With r2SCAN on r2SCAN+rVV10 geometries, we obtain for one Kr atom in hydrogenated amorphous silicon carbide (SiC:H) with 42% H (modelled as Si40C44H60) (at one cell's bottleneck, in a ring of 9 Si and 9 C atoms, centred 1.42 Å from the nearest atom of the undisturbed glass, closest contact Kr to H 2.16 Å) (remark: not checked against measurements; the glass is a bond-switching model) an energy barrier for permeation from the gas phase to the highest saddle point on the most favourable path through the glass of 3.07 eV and a migration energy E_m (deepest site to the peak of the lowest-barrier path across the glass) of 3.15 eV.
With ωB97M-V/SMD//B3LYP-D4 with no outer waters, we obtain for aqueous C7H4NO4⁻ (singlet, protonated at ring N; ligand, in any protonation state: dipicolinate) a HOMO level of -10.131 eV, a LUMO energy (may be a diffuse state) of -0.281 eV, an implicit solvation energy of -284.8 kJ mol⁻¹ and a dipole moment about the center of mass of 12.45 D.
Calculations on a C atom (bonded to 4 Si at 1.89 to 1.94 Å; 1.9 Å from the defect's centre; 1.3 Å into the 4H-SiC from the interface at the Si face (0001) of 4H-SiC) at a Si dangling bond (backed by three C) (charge 0; spin moment 1 μB; 0.8 Å into the 4H-SiC from the interface at the Si face (0001) of 4H-SiC) in a stack of SiO2 on the {0001} faces of 4H-SiC (structural model 2) with HSE06 ΔSCF (remark: atoms' shifts narrowly missed their lab check; one small model of the interface; the mean of any spin-split line) yield a defect-induced shift in the C 1s binding energy of the same atom of 0.06 eV.
Calculations on an N atom (in C7H12HfNO; bonded to 2 C and Hf) of the adsorbed product of the step O-Hf(C5H5)(NMe2)2* + H2O → O-Hf(C5H5)(NMe2)(OH)* + HNMe2 (earlier: HfCp(NMe2)3 binds at O-H and loses NMe2 as HNMe2) on (101) surface of α-cristobalite SiO2 with a single-silanol density of 4.9 nm⁻² (coverage 0.61 per nm²) with PBEsol ΔSCF on r2SCAN+rVV10 geometries (remark: its lab check passed, but had no case like this; the product may have lower forms) yield a N 1s core-electron binding energy (CEBE) from the adsorbate-free substrate's vacuum level on a scale anchored to one measured line of 403.65 eV.
With r2SCAN with semicore states, we obtain for a Ga atom (bonded to 4 O at 1.81 to 1.87 Å) in In-Ga-Zn oxide (amorphous, 1:1:2 metal atomic ratio) (defect-free, quenched sample 1) (remark: such values missed their lab check; a learned potential made the glass) a C_Q (e²qQ/h) of ⁷¹Ga of -10.7 MHz.
Calculations on a shorted PbTiO3-based FeCAP (P4mm phase, (001) orientation) with Pt(001) electrodes (21 cation planes thick, ending in TiO2, fcc Pt strained to fit the film, abrupt single-domain model, planes counted from the interface that the polarization points away from) with r2SCAN+rVV10 (remark: not checked against measurements) yield an average Bader charge of the cations in cation plane 13 of 2.29 e, an average Bader charge of the cations in cation plane 14 of 1.43 e, an average Bader charge of the cations in cation plane 15 of 2.29 e, an average Bader charge of the cations in cation plane 16 of 1.43 e, an average Bader charge of the cations in cation plane 17 of 2.29 e and an average Bader charge of the cations in cation plane 18 of 1.43 e.
With B2GP-PLYP-D3(BJ)//ωB97X-D3(BJ), we obtain for the gas-phase ion-pair formation e⁻ + SiMe2(OSiMe3) → SiMe2⁺ + OSiMe3⁻ + e⁻ (remark: not checked against measurements) a thermochemical threshold at 0 K of 9.37 eV.
With LAK on r2SCAN geometries, we obtain for an O atom (bonded to 1 In, 1 Ga and 2 Zn; to 1 In and 3 Zn without the defect; 2.73 Å from the defect) at interstitial H (charge -1; as H on metal; nearest metals Zn at 1.6 Å, Zn at 1.8 Å, Ga at 3.0 Å, Zn at 3.4 Å and Zn at 3.4 Å) in InGaZnO4 quenched into the amorphous state at 3 K ps⁻¹ (remark: such values missed their lab check; a learned potential made the glass; usually not the lowest form at this charge; includes a lasting rearrangement of the glass; the sign means little, as η is near 1) a ¹⁷O C_Q of -2.25 MHz.